formula  symmetry  system  functional  remark  energy of formation [eV]
Pt3Se4  R-3m  neutral C interstitial, 28-atom cell, Se-rich  HSE06  doubtful: it includes the strain energy of another functional's geometry  4.39
indium arsenide  -  neutral arsenic-site vacancy (V_As), supercell of 32 atoms, under indium-rich conditions  AM05  doubtful: it includes the strain energy of another functional's geometry  2.25
V₂W₃CN₄  P3m1  neutral tungsten-site vacancy (v_W) (site 3 of 3), vs. pure elements, 40 atoms/cell  PET-OMAD-S (machine-learned potential)  -  -1.06
Zr₂Ti₂NbN₅  R3m  neutral antisite niobium on the titanium sublattice (Nb_Ti) (site 2 of 2), vs. pure elements, 40 atoms/cell  PBEsol  doubtful: the cell isn't fully relaxed  1.24
IrBiO₄  P1̄  neutral bismuth-site vacancy (V_Bi), vs. pure elements, 36 atoms/cell  PET-OMat-S (machine-learned potential)  -  4.36
Ta3V3Rh2  R32  neutral Rh vacancy, 32-atom cell, from the pure elements  rev-vdW-DF2  doubtful: it includes the strain energy of another functional's geometry  4.79
Y2Rh3Au  R-3m  neutral Y-on-Au antisite, 24-atom cell, from the pure elements  PBEsol  -  1.18
Ca₂La₃Sn₃  P6₃/mcm  neutral tin-site vacancy (V_Sn), vs. pure elements, 32 atoms/cell  HSE06  doubtful: it includes the strain energy of another functional's geometry  2.92
YPdAs  P4/nmm  neutral helium interstitial (Heᵢ), vs. pure elements, 24 atoms/cell  r2SCAN+SOC  doubtful: it includes the strain energy of another functional's geometry  1.70
Mo3SnS6Se2  P3m1  neutral S vacancy (site 6 of 6), 36-atom cell, from the pure elements  HSE06  doubtful: it includes the strain energy of another functional's geometry  3.38
CsNaC₂  Pbcm  neutral hydrogen interstitial (Hᵢ), vs. pure elements, 32 atoms/cell  LDA  doubtful: it includes the strain energy of another functional's geometry  1.00
CsKCdSn  Amm2  neutral Sn vacancy (site 1 of 2), 32-atom cell, from the pure elements  PBEsol  doubtful  1.35
Y₃RhPd₂InSn₂  Cm  neutral antisite palladium on the yttrium sublattice (Pd_Y) (site 1 of 2), vs. pure elements, 27 atoms/cell  HSE06  doubtful: it includes the strain energy of another functional's geometry  2.33
ScNi₂Au  P4/mmm  neutral antisite gold on the scandium sublattice (Au_Sc), vs. pure elements, 32 atoms/cell  PET-OMat-S (machine-learned potential)  -  2.15
Hf₂Zr₂MoC₅  R3m  neutral antisite hafnium on the zirconium sublattice (Hf_Zr) (site 1 of 2), vs. pure elements, 30 atoms/cell  PBEsol  doubtful: the cells may differ in a second way, such as a distortion that only some of them made, so their differences needn't come from the stated change  -0.14
Hf₄BC₃  Pm3̄m  neutral hafnium-site vacancy (V_Hf) (next to 6 C), vs. pure elements, 32 atoms/cell  r2SCAN+rVV10  doubtful: it includes the strain energy of another functional's geometry  10.32
SrAuZnGa₂  I4̄m2  neutral hydrogen interstitial (Hᵢ), vs. pure elements, 25 atoms/cell  BEEF-vdW  doubtful: it includes the strain energy of another functional's geometry  0.38
Cs₄Ag₂PBi  Amm2  neutral silver-site vacancy (V_Ag), vs. pure elements, 32 atoms/cell  PBEsol  -  1.11
K4Ta3BiO12  Im-3m  neutral Ne interstitial, 40-atom cell, from the pure elements  PBEsol  -  2.98
Y3Sc2In2N7  Imm2  neutral N vacancy (site 2 of 7), 28-atom cell, from the pure elements  r2SCAN  -  2.71
Ga6Al2N5As3  P1  neutral H interstitial, 32-atom cell, from the pure elements  r2SCAN+SOC  doubtful: it includes the strain energy of another functional's geometry  0.68
Rb₂NaAsF₆  Fm3̄m  neutral antisite sodium on the rubidium sublattice (Na_Rb), vs. pure elements, 40 atoms/cell  LDA  doubtful: it includes the strain energy of another functional's geometry  0.88
Mo₄S₂Se₅Te  Pm  neutral antisite selenium on the sulfur sublattice (Se_S) (site 2 of 2), vs. pure elements, 24 atoms/cell  LDA  -  0.60
MgY4Ag5  P4/mmm  neutral Ag interstitial, 40-atom cell, from the pure elements  r2SCAN+D3(BJ)-ATM  doubtful  1.76